[HSE06] Ta5Nb3Mn4In4 (space group I4mm), at 7.5 GPa: calculated band gap = 0.0 eV
[HSE06] NpSn3 (space group Pm-3m), +3% (001) biaxial strain: calculated band gap = 0.0 eV; vs expt.: unstrained NpSn3 (Pm-3m): band gap = 0 eV (a metal, no gap)
[BLYP] CoPd5 (space group Cmmm): calculated band gap = 0.0 eV
[HSE12+SOC] Fr3RbCu4 (space group Pmmm): calculated band gap = 0.0 eV
[r2SCAN+rVV10] RbKGe2H6 (space group Pm): calculated band gap = 2.6 eV
[HSE06+D3] ordered As2Te1.5S1.5 (space group Cm), (001) biaxial strain, ε∥ = +2.4%, ε⊥ = 0: calculated band gap = 1.1 eV
[LAK] C10H8N6 (space group P21), at 1.5 GPa: calculated band gap = 4.1 eV
[HSE06+D3(BJ)] C4S6 (space group P21/c): calculated band gap = 2.2 eV
[LDA] Ru2Co3Si10 (space group R-3m), at 10 GPa: calculated band gap = 0.0 eV
[r2SCAN+D3(BJ)] TiSn3Se8, sheet: calculated band gap = 0.2 eV
[HSE06] Nb3MnO6 (space group P6322): calculated band gap = 0.0 eV
[LAK] Ge2Si5C (space group P3m1), at 12 GPa: calculated band gap = 0.0 eV
[HSE06] WNi4Al3 (space group I4/mmm), under uniaxial strain of -2% in the [001] direction: calculated band gap = 0.0 eV
[HSE06] zinc blende GaSb, -2.4% (001) biaxial strain: calculated band gap = 0.7 eV; vs expt.: unstrained GaSb (sphalerite, F-43m): band gap = 0.7 eV
[PBEsol] CoPt3Ti3Al (space group C222): calculated band gap = 0.0 eV
[PBEsol] Ru4IrPdGe2 (space group P-4m2): calculated band gap = 0.0 eV
[vdW-DF-C09] Ba2IrPtIn4 (space group Amm2), -1% uniaxial strain along [010]: calculated band gap = 0.0 eV
[QSGW] TlNbF8 (space group Amm2): calculated band gap = 5.8 eV
[LDA] MgInAlTe4 (space group I-4): calculated band gap = 1.2 eV
[r²SCAN] PbHg2SSe2 (space group P3m1): calculated band gap = 0.0 eV
[HISS+SOC] LaAu2Li2 (space group I4/mmm), (001) biaxial strain, ε∥ = +1.6%, ε⊥ = 0: calculated band gap = 0.0 eV
[HSE06] Nb6MoPd (space group Cmmm), under 12 GPa: calculated band gap = 0.0 eV
[HSE06] LuZnSn (space group P63/mmc): calculated band gap = 0.0 eV
[HSE06] CoPd (space group P4/nmm): calculated band gap = 0.0 eV; vs expt.: Pd0.5Co0.5 (alloy): band gap = 0 eV (metallic, no gap)